Simulation summary

Calculations on the recoil ejection of SiH3 from the surface of silicon (110) terminated by hydrogen on each top silicon atom, then given 6.4 more hydrogen atoms per nm² (kick along the outward normal to the group SiH3 as a whole, which has 1 Si-Si bond to the surface and whose Si lies 1.36 Å below the highest atom, 1.25 nm² cell at 0 K, one trajectory after a recoil of 5.11 eV) with r2SCAN molecular dynamics yield a magnetization integrated over the atomic spheres of the SiH3 at 9.19 fs of 0.00 μB, a magnetization integrated over the atomic spheres of the SiH3 at 19.71 fs of 0.00 μB, a magnetization integrated over the atomic spheres of the SiH3 at 31.65 fs of 0.00 μB, a magnetization integrated over the atomic spheres of the SiH3 at 44.49 fs of 0.00 μB, a magnetization integrated over the atomic spheres of the SiH3 at 62.03 fs of 0.24 μB and a magnetization integrated over the atomic spheres of the SiH3 at 84.03 fs of 0.27 μB.